DFT results

formula, system, theory, remark, result
OH-terminated amorphous HfO2 (6.7 OH nm⁻²), "HfCl4 adsorbed on a full inhibitor layer of isopropanol (bound by iPrOH + OH* → C3H7O* + H2O; 5.0 per nm²), supercell area of 1.19 nm²", ωB97M-V//r²SCAN+rVV10, not checked against measurements; one patch of a glass that a learned potential made, molecular ΔE_ads (negative for binding) -0.52 eV
pristine W(110), "reaction [C8H17S]* + HfCp(NMe2)3 → NMe2* + [C8H17S]Hf(C5H5)(NMe2)2 (HfCp(NMe2)3 = (cyclopentadienyl)tris(dimethylamido)hafnium) at a full inhibitor layer of 1-octanethiol (bound by OctSH → C8H17S* + ½ H2; 6.1 per nm²), less one molecule per cell,, supercell area of 1.48 nm²", optB88-vdW//r²SCAN+rVV10, "not checked against measurements; an inhibitor lifts off the surface, over an unknown barrier; from a constrained structure, not a true saddle", ETS relative to the separated reactants 5.95 eV; transition-state energy relative to the adsorbed state 6.76 eV
OH-terminated amorphous SiO2 (4.1 OH nm⁻²), "MoO2Cl2 adsorbed on a full inhibitor layer of octylphosphonic acid (bound by OctPO3H2 + OH* → PC8H18O3* + H2O; 4.1 per nm²), supercell area of 1.45 nm²", r²SCAN+rVV10, one patch of a glass that a learned potential made; the slab has a lower form, "shortest distance from the molecule's Mo to an inhibitor's H 3.14 angstrom; z(Mo, precursor) − z(top heavy atom, undisturbed layer) 0.0 angstrom; total Bader charge of the adsorbed molecule -0.01 e"
pristine Cu(111), "reaction CoCp(CO)2 → C7H4CoO2* + H* (by C-H scission; CoCp(CO)2 = dicarbonyl(cyclopentadienyl)cobalt), 0.88 nm² surface unit cell, gas-phase pressure of 10 Pa", transition-state theory on optB88-vdW//r²SCAN+rVV10, r2SCAN+rVV10 missed its lab check on sticking probabilities; a structure isn't fully relaxed, "Arrhenius activation energy at 250 °C, relative to the adsorbed state 1.26 eV; log10 k_fwd (k_fwd in s⁻¹, adsorbed reactant) at 250 °C 1.1"
pristine Ru(10-10), "full inhibitor layer of aniline (bound by aniline → C6H6N* + ½ H2), inhibitor coverage 3.3 nm⁻² (molecules), 0.92 nm² cell", rev-vdW-DF2//r²SCAN+rVV10, r2SCAN+rVV10 missed its lab check on layers' densities and losses; its electronic state is in doubt; this form may be reached only by further steps, "reaction energy per molecule, averaged over the layer -2.00 eV"
"model native oxide of Mo: a-MoO3, 4.1 OH nm⁻²", "H2O adsorbed on a full inhibitor layer of pyridine (bound by pyridine → C5H4N* + H*; 2.0 per nm²), supercell area of 1.46 nm²", r²SCAN+rVV10, this method missed its lab check on layers' densities and losses; a structure isn't fully relaxed; its electronic state is in doubt; one patch of a glass that a learned potential made, molecular ΔE_ads (negative for binding) -0.47 eV
"amorphous Si3N4 with F and NH surface densities of 4.3 and 4.3 nm⁻², respectively", "reaction Ru(dmbd)(CO)3 → RuC9H10O3* (in which the surface's Si-N bond parts; Ru(dmbd)(CO)3 = tricarbonyl(2,3-dimethylbutadiene)ruthenium), supercell area of 1.16 nm²", HSE06-D3(BJ)//r²SCAN+rVV10, r2SCAN+rVV10 missed its lab check on barriers; its edge-sharing tetrahedra may be unusually reactive; one patch of a glass that a learned potential made; the slab has a lower form, transition-state energy relative to the adsorbed state 2.17 eV; ETS relative to the separated reactants 1.26 eV
"Si(100)-(2×1), with one H on each dimer atom, carrying the product of Si-H* + Ru(tmm)(CO)3 → Si-Ru(CO)3(tmm·H)*", "reaction Ru(CO)3(tmm·H)* + H2 → Ru(CO)2(tmm·H)(H2)* + CO, supercell area of 1.18 nm²", HSE06-D3(BJ)//r²SCAN+rVV10, "not checked against measurements; from a constrained structure, not a true saddle; the precursor's own reaction is doubtful", transition-state energy relative to the adsorbed state 1.32 eV; ETS relative to the separated reactants 1.27 eV
pristine Rh(111), "reaction Hf(NMe2)4 → C8H23HfN4* + H* (by C-H scission; Hf(NMe2)4 = tetrakis(dimethylamido)hafnium) at a full inhibitor layer of butanethiol (bound by BuSH → C4H9S* + ½ H2; 7.0 per nm²), supercell area of 0.99 nm²", rev-vdW-DF2//r²SCAN+rVV10, "not checked against measurements; a surface atom is drawn up, over an unknown barrier; from a constrained structure, not a true saddle; its electronic state is in doubt; r2SCAN+rVV10's magnetism here may be an artefact", "ETS relative to the separated reactants 7.21 eV; transition-state energy relative to the adsorbed state 7.64 eV; transition-state energy difference between the inhibited and uninhibited surfaces (inhibited − uninhibited, each at its best site) 10.06 eV"
bare cubic-phase TaN(100) with a distortion, "reaction [C5H4N]* + MoO2Cl2 → Cl* + [C5H4N]MoO2Cl* at a full inhibitor layer of pyridine (bound by pyridine → C5H4N* + ½ H2; 5.2 per nm²), supercell area of 1.54 nm²", r²SCAN+rVV10, "not checked against measurements; a higher saddle may lie on the way; from a constrained structure, not a true saddle; the ideal slab's distortion is peculiar to this cell; the reference layer relaxed to a lower form; the top is only an upper limit; the top may be a constrained point on the way into the layer", ETS relative to the separated reactants 2.05 eV
bare TiN(100), "reaction Ru(EtCp)2 → C14H17Ru* + H* (by C-H scission, on the surface's metal atoms; Ru(EtCp)2 = bis(ethylcyclopentadienyl)ruthenium) at a full inhibitor layer of octylphosphonic acid (bound by OctPO3H2 → PC8H18O3* + ½ H2; 5.0 per nm²), less one molecule per cell,, 1.78 nm² cell", optB88-vdW//r²SCAN+rVV10, "not checked against measurements; a lower path may exist; from a constrained structure, not a true saddle; its electronic state is in doubt", transition-state energy relative to the adsorbed state 3.55 eV
pristine Co(0001), "reaction C5H14NSi* + H2O → SiMe3(NMe2) + OH* at a full inhibitor layer of (dimethylamino)trimethylsilane (bound by SiMe3(NMe2) → SiC5H14N* + ½ H2; 2.0 per nm²), supercell area of 1.47 nm²", RPBE//r²SCAN+rVV10, r2SCAN+rVV10 missed its lab check on layers' densities and losses, transition-state energy relative to the adsorbed state 1.10 eV; ETS relative to the separated reactants 1.11 eV; largest barrier from any local minimum along the path 0.88 eV; energy of the adsorbed products relative to the separated reactants -0.70 eV; E(separated products) − E(separated reactants) -1.42 eV; by-product desorption energy -0.73 eV
"AlN(0001), with NH2 on three in four of the top Al atoms and NH3 on the rest, carrying the product of RuCpEt(CO)2 → Ru(C5H5)Et(CO)* + CO", "reaction Ru(C5H5)Et(CO)* + H2 → RuHEt(CO)* + CpH, supercell area of 1.00 nm²", r²SCAN+rVV10, not checked against measurements; the polar slab has an unscreened field; the precursor's own reaction is doubtful, transition-state energy relative to the adsorbed state 0.91 eV; ETS relative to the separated reactants 0.82 eV; E(separated products) − E(separated reactants) 1.21 eV
"model Ru native oxide: disordered RuO2 overlayer on Ru(0001), 3.8 OH per nm²", "reaction MoO2Br2 → MoO2Br* + Br*, supercell area of 1.57 nm²", optB88-vdW//r²SCAN+rVV10, r2SCAN+rVV10 missed its lab check on barriers; includes a change of the surface's moments; its electronic state is in doubt; one patch of a glass that a learned potential made; the adsorbed molecule has a nearly broken bond; the saddle may be that of another motion, transition-state energy relative to the adsorbed state 1.06 eV
OH-terminated amorphous Al2O3 (7.2 OH nm⁻²), "reaction O-H* + MoF6 → O-MoF5* + HF at a full inhibitor layer of ethanol (bound by EtOH + OH* → C2H5O* + H2O; 5.4 per nm²), less one molecule per cell,, 1.11 nm² surface unit cell, gas-phase pressure of 10 Pa", transition-state theory on r²SCAN+rVV10, not checked against measurements; one patch of a glass that a learned potential made; the slab has a lower form; with estimated vibrations, log10 of the pre-exponential factor for the reaction from the adsorbed state in s⁻¹ at 400 °C 13.8
0.50 ML O/Mo(110) in the (2×1) phase (3-fold hollow sites), "tetrakis(ethylmethylamido)hafnium adsorbed, supercell area of 1.12 nm²", transition-state theory on optB88-vdW//r²SCAN+rVV10, not checked against measurements; crowded by its periodic images, Arrhenius parameter Ea of molecular desorption at 250 °C 2.54 eV; log10 of the first-order rate constant for molecular desorption in s⁻¹ at 150 °C -6.1; log10 of the first-order rate constant for molecular desorption in s⁻¹ at 250 °C -0.3; log10 of the first-order rate constant for molecular desorption in s⁻¹ at 350 °C 3.6; log10 of the first-order rate constant for molecular desorption in s⁻¹ at 450 °C 6.4
hydroxylated wurtzite ZnO(0001) (5.6 bridging OH/nm²), "reaction [C6H6N]* + MoCl5 → Cl* + [C6H6N]MoCl4 at a full inhibitor layer of aniline (bound by aniline + OH* → C6H6N* + H2O; 4.9 per nm²), less one molecule per cell,, 1.44 nm² surface unit cell, gas-phase pressure of 10 Pa", transition-state theory on HSE06-D3(BJ)//r²SCAN+rVV10, "not checked against measurements; from a constrained structure, not a true saddle; the polar slab has an unscreened field; the reference layer relaxed to a lower form; with estimated vibrations", log10 of the reactive sticking coefficient at 400 °C -6.0
amorphous WO3 with 4.1 OH/nm² (model of the native oxide on W), "reaction O-[C6H11]* + MoO2Cl2 → O-MoOCl2(O[C6H11])* at a full inhibitor layer of 3-hexyne (bound by hexyne + H* → C6H11*; 2.7 per nm²), 1.46 nm² surface unit cell, gas-phase pressure of 10 Pa", transition-state theory on optB88-vdW//r²SCAN+rVV10, "not checked against measurements; a surface atom is drawn up, over an unknown barrier; from a constrained structure, not a true saddle; its electronic state is in doubt; one patch of a glass that a learned potential made; the product can fall back, so it assumes a further step that takes 1 s; with estimated vibrations", "base-10 logarithm of the per-site net rate in s⁻¹ at 250 °C, assuming no competing reactions -21.7; base-10 logarithm of the per-site net rate in s⁻¹ at 400 °C, assuming no competing reactions -18.4; base-10 logarithm of the per-site net rate in s⁻¹ at 550 °C, assuming no competing reactions -17.5"